According to r²SCAN+rVV10, C₁₈H₁₂F₂O₆ in #14 has a cell volume per atom of 9.7 Å³ per atom.

According to r²SCAN, AlRu₂Si in #123 has an EFG tensor eigenvalue V_zz for Ru of -2.10 ×10²¹ V/m², an asymmetry parameter of the electric field gradient at Ru of 0.17, a magnitude of C_Q(Ru) of 23.4 MHz, a highest zero-field quadrupole resonance frequency of the Ru nuclei of 6.97 MHz, an EFG tensor eigenvalue V_zz for Al of -0.93 ×10²¹ V/m² and an asymmetry parameter of the electric field gradient at Al of 0.00.